Calculated properties

r2SCAN gives a (001)-oriented surface of gamma-manganese(IV) oxide in C2/m, monoclinic (thickness t = 6.0 Å) (remark: not the ground state) a magnetic moment of 1.00 μB/atom.

PBEsol gives a (100)-oriented surface of TbTiSi in P4/nmm, tetragonal (thickness t = 6.0 Å) a magnetic moment of 2.15 μB/atom.